Task: estimate the HSE06 result for Si substituting for Nb (7-fold site) in Nb5Se4 (I4/m) (1 in 15).
Answer: electronic density of states near the Fermi level (within about 0.4 eV) 0.378 states/eV per atom

Q: What does PBEsol give for a (001)-oriented surface of orthorhombic Hf₂Au₈Zn (Immm, no. 71) (12.7-Å-thick slab)?
A: The surface energy per unit area is 1.58 J/m².

Q: What does WC give for a (001)-oriented surface of orthorhombic dibarium silicide (Pnma, no. 62) (14.9-Å-thick slab)?
A: The IP is 2.04 eV.

Q: What does PET-OMat-S+D3(BJ) (machine-learned potential) give for trigonal La₂SnI₂ (P3̄m1, no. 164)?
A: The lowest Γ-point phonon frequency excluding acoustic modes (imaginary reported as negative) is 52.71 cm^-1.

Task: estimate the PET-MAD-S 1.6 (machine-learned potential) result for Te substituting for S in Cu2ZnSnS4 (I-4) (1 in 16).
Answer: substitution energy E_sub 0.98 eV

Task: estimate the PBEsol result for a neutral N interstitial in MoCuAl2 (Cmmm) (32-atom cell, from the pure elements).
Answer: energy of formation -0.07 eV

Q: What does PBEsol give for V(Pt) (q = 0) (next to 6 Cu and 6 Pt) in tetragonal Pt₃Cu₂ (P4/m, no. 83) (calculated in a cell of 30 atoms)?
A: The electronic density of states near the Fermi level (within about 0.4 eV) is 0.931 states/eV per atom.

Q: What does PBEsol give for a (100)-oriented surface of tetragonal Pd₇In (I4/mmm, no. 139) (7.8-Å-thick slab)?
A: The work function is 5.01 eV.

Q: What does HSE06 give for a (010)-oriented surface of monoclinic VAu (P2₁/m, no. 11) (6.9-Å-thick slab) (remark: doubtful: it includes the strain energy of another functional's geometry)?
A: The surface energy per unit area is 1.31 J/m².

Q: What does HSE06 give for the (010) surface of ScNb2O6 (P21/c) (4.8 Å film) (remark: doubtful: the k-points may have missed a band edge, or a crossing of bands)?
A: The theoretical energy band gap is 0.41 eV.

Q: What does LDA give for a vanadium substitutional on Mo in 2H-molybdenum(IV) telluride (on 1 of 8 sublattice sites) (remark: doubtful: it includes the strain energy of another functional's geometry)?
A: The substitution energy E_sub is -0.06 eV.

Q: What does HSEsol give for the (100) surface of Pd7CuAs2 (I4/mmm) (5.9 Å film)?
A: The work function is 4.82 eV.

Task: estimate the HSEsol result for a (100)-oriented surface of orthorhombic Cd₂STe (Pmn2₁, no. 31) (6.5-Å-thick slab).
Answer: theoretical Eg^dir 2.404 eV

Q: What does PBEsol give for a neutral Ba vacancy (site 1 of 3) in Ba5Sr4Ca4 (P-1) (26-atom cell, from the pure elements)?
A: The energy of formation is 1.02 eV.

Task: estimate the LDA result for Ir(Co) in cubic Nb₃Co (Pm3̄n, no. 223) (on 1 of 8 sublattice sites).
Answer: electronic density of states near the Fermi level (within about 0.4 eV) 1.044 states/eV per atom

Q: What does r2SCAN give for B-diniobium pentoxide?
A: The mh* (harmonic average over directions) is 3.258 m_e.